With DFT (PBEsol), we obtain for Na$_4$MoWO$_8$ (F$\bar{4}$3m, cubic) (+1.2% uniaxial strain parallel to [110]) a hole mass (harmonic mean over directions) of 4.692 m_e, an energy relative to the unstrained cell of 0.357 meV/atom and a uniaxial stress, positive in tension of 0.873 GPa. Calculations on MgZnGe2O6 (C2/c) (on the lattice of MgZnSi2O6) with DFT (PBEsol) (remark: doubtful) yield a hole mass (harmonic mean over directions) of 3.325 m_e. Calculations on HfPN3 (Amm2) with DFT (PBEsol) (remark: doubtful) yield a hole mass (harmonic mean over directions) of 0.874 m_e. With GLLB-SC, we obtain for Zn$_6$S$_5$Se (P3m1, trigonal) a hole mass (harmonic mean over directions) of 0.463 m_e. Calculations on GeSSe (C2, monoclinic) (chemically ordered, C2) with RPBE yield a hole mass (harmonic mean over directions) of 0.586 m_e. Calculations on InBAl$_2$As$_4$ (Pm, monoclinic) (-2.4% uniaxial strain parallel to [100]) with DFT-LDA yield a hole mass (harmonic mean over directions) of 0.169 m_e, an energy relative to the unstrained cell of 3.444 meV/atom and a uniaxial stress, positive in tension of -2.088 GPa. With LDA (VWN), we obtain for a two-dimensional (2D) nanosheet of SnSe$_2$ a hole mass (harmonic mean over directions) of 0.339 m_e. With DFT (PBEsol), we obtain for Ga$_3$Al$_3$P$_2$As$_4$ (P3m1, trigonal) a hole mass (harmonic mean over directions) of 0.194 m_e. Calculations on GaBiO$_4$ (P3$_1$21, trigonal) with RPBE+D3 (remark: doubtful) yield a hole mass (harmonic mean over directions) of 5.817 m_e. With r2SCAN meta-GGA, we obtain for InGa$_2$AlO$_6$ (Cm, monoclinic) (at 3 GPa) (remark: doubtful) a hole mass (harmonic mean over directions) of 5.309 m_e. With DFT-LDA, we obtain for Sc$_3$InN$_4$ (Cmmm, orthorhombic) (+2% axial strain along [001] at fixed cross-section) a hole mass (harmonic mean over directions) of 0.395 m_e. Calculations on zircon-type LuVO$_4$ (+4.5% uniaxial strain parallel to [001]) with DFT (PBE) yield a hole mass (harmonic mean over directions) of 4.011 m_e, an energy relative to the unstrained cell of 16.95 meV/atom and a uniaxial stress, positive in tension of 8.636 GPa. With GFN1-xTB (tight binding), we obtain for GeC$_7$ (P$\bar{4}$3m, cubic) (-1% equibiaxial strain in (001)) a hole mass (harmonic mean over directions) of 0.460 m_e, an energy relative to the unstrained cell of 3.504 meV/atom and a mean in-plane stress, positive in tension of -7.959 GPa. Calculations on Ga$_3$TeSe$_2$ (Cm, monoclinic) (ε$_{biax}$ = -3.6% in the (001) plane, all other strains zero) with PBE+D3(BJ) yield a hole mass (harmonic mean over directions) of 0.175 m_e, an energy relative to the unstrained cell of 19.17 meV/atom and a mean in-plane stress, positive in tension of -3.467 GPa. Calculations on Sc$_3$AlN$_4$ (P$\bar{4}$3m, cubic) (+1.5% uniaxial strain parallel to [110]) with r2SCAN meta-GGA yield a hole mass (harmonic mean over directions) of 1.964 m_e, an energy relative to the unstrained cell of 1.283 meV/atom and a uniaxial stress, positive in tension of 2.083 GPa. Calculations on Sc$_2$O$_2$Se (I4/mmm, tetragonal) (at 10 GPa) with DFT (PBEsol) yield a hole mass (harmonic mean over directions) of 0.447 m_e. With r2SCAN+D3(BJ), we obtain for Ga$_4$Se$_3$S (P3m1, trigonal) a hole mass (harmonic mean over directions) of 0.368 m_e. Calculations on YSc$_2$F$_9$ (Cmmm, orthorhombic) with DFT (PBE) (remark: doubtful) yield a hole mass (harmonic mean over directions) of 6.187 m_e. With AM05, we obtain for LiPb$_2$O$_6$I (Fm$\bar{3}$m, cubic) (+1.5% equibiaxial strain in (111)) (remark: doubtful) a hole mass (harmonic mean over directions) of 1.737 m_e. Calculations on Mg$_2$Pb$_3$Se$_5$ (I4/mmm, tetragonal) (+1.6% axial strain along [100] at fixed cross-section) with DFT (PBE) yield a hole mass (harmonic mean over directions) of 0.244 m_e, an energy relative to the unstrained cell of 1.672 meV/atom and a uniaxial stress, positive in tension of 1.254 GPa. Calculations on GeBr4 (P-43m) with rev-vdW-DF2 (remark: doubtful) yield a hole mass (harmonic mean over directions) of 2.533 m_e. Calculations on Cs2Pb2Cl3Br3 (P-4m2) with DFT (PBE) yield a hole mass (harmonic mean over directions) of 0.201 m_e. With TPSS, we obtain for Y$_2$CdP$_2$Br$_2$ (R3m, rhombohedral) a hole mass (harmonic mean over directions) of 1.605 m_e. With DFT (PBEsol), we obtain for HfZrGe2O8 (Cm) (on the lattice of HfZrTi2O8) (remark: doubtful) a hole mass (harmonic mean over directions) of 4.221 m_e. Calculations on In$_3$Ga$_2$P$_3$As$_2$ (Imm2, orthorhombic) (-1.5% equibiaxial strain in (010)) with DFT-LDA yield a hole mass (harmonic mean over directions) of 0.092 m_e, an energy relative to the unstrained cell of 4.839 meV/atom and a mean in-plane stress, positive in tension of -2.211 GPa. Calculations on Cd$_6$SeTe$_5$ (Cm, monoclinic) with DFT (PBEsol) yield a hole mass (harmonic mean over directions) of 0.133 m_e, a shear modulus (Hill average) of 14.23 GPa, a Young's modulus (Hill average) of 38.45 GPa, a Poisson's ratio (Hill average) of 0.351 and a longitudinal speed of sound in a polycrystal of 3.269 km/s. Calculations on γ-HAlO$_2$ (Cmc2$_1$, orthorhombic) (+0.8% equibiaxial strain in (010)) with PBE+D3(BJ) (remark: doubtful) yield a hole mass (harmonic mean over directions) of 1.120 m_e. With PBE+D3(BJ), we obtain for BiSeS (C2/m) a hole mass (harmonic mean over directions) of 0.469 m_e. Calculations on WSeTe (P$\bar{6}$m2, hexagonal) (-0.75% equibiaxial strain in (0001)) with PBE+D3(BJ) (remark: doubtful) yield a hole mass (harmonic mean over directions) of 0.589 m_e. Calculations on MgO (P4$_2$/mnm, tetragonal) with DFT (PBEsol) yield a hole mass (harmonic mean over directions) of 1.937 m_e. Calculations on Zn$_2$SSe (P3m1, trigonal) (ε$_{biax}$ = +1% in the (0001) plane, all other strains zero) with r2SCAN meta-GGA yield a hole mass (harmonic mean over directions) of 0.376 m_e, an energy relative to the unstrained cell of 2.179 meV/atom and a mean in-plane stress, positive in tension of 1.616 GPa. With DFT-LDA, we obtain for Al$_3$Ta$_3$N$_8$ (P$\bar{6}$, hexagonal) (at 5 GPa) (remark: doubtful) a hole mass (harmonic mean over directions) of 1.394 m_e.